First-principles data

1. Ga-vacancy defect near the interface of a pseudomorphically strained In0.5Ga0.5As epilayer on InP(001), distance from interface 1 into In0.5Ga0.5As = 2.3 Å, 4 bonds to As: HSE06 (remark: one site in one model; a metastable level; the defect moves or rebonds away from this site; not converged with the cell's size; this method missed its lab check; includes rebonding) Franck–Condon (vertical) charge transition level, -2 → -1, above the In0.5Ga0.5As valence band edge 0.12 eV, lattice relaxation energy following the vertical -2 → -1 transition 0.08 eV, mass-weighted atomic displacement on charge capture or emission, ΔQ (-1/-2) 17.3 amu^½ Å
2. As on Ga's site near the interface of Al2O3 on As-terminated In0.5Ga0.5As(001), 5.4 Å into the In0.5Ga0.5As from interface 2, the lower As-terminated (001) face of In0.5Ga0.5As against Al2O3, at a site bonded to 4 As: HSE06 (remark: one site in one model; this method missed its lab check) Franck–Condon (vertical) charge transition level, +2 → +1, above the In0.5Ga0.5As valence band edge 0.25 eV, lattice relaxation energy following the vertical +2 → +1 transition 0.19 eV, Franck–Condon (vertical) charge transition level, +1 → +2, above the In0.5Ga0.5As valence band edge -0.16 eV, lattice relaxation energy following the vertical +1 → +2 transition 0.22 eV, mass-weighted atomic displacement on charge capture or emission, ΔQ (+2/+1) 3.6 amu^½ Å